First-principles data

## TlGaO3 [P63/mmc], against: water
DD-RSH-CAM results
calculated band gap by DD-RSH-CAM: 2.61 eV

## BSe [P6_3mc]
DD-RSH-CAM results
calculated band gap by DD-RSH-CAM: 2.69 eV

## RbMo2O4F5 [Imm2]
DD-RSH-CAM results
calculated band gap by DD-RSH-CAM: 7.05 eV

## Li2CaS2 [P-3m1]
DD-RSH-CAM results
calculated band gap by DD-RSH-CAM: 5.38 eV

## Cs2LiSiSe [P-42m]
DD-RSH-CAM results
calculated band gap by DD-RSH-CAM: 2.64 eV

## K4SeS [P4/mmm]
DD-RSH-CAM results
calculated band gap by DD-RSH-CAM: 4.54 eV

## BaCu2O4 [Pnma]
DD-RSH-CAM results
calculated band gap by DD-RSH-CAM: 4.89 eV

## Zn4Se3S [P-43m]
DD-RSH-CAM results
calculated band gap by DD-RSH-CAM: 3.14 eV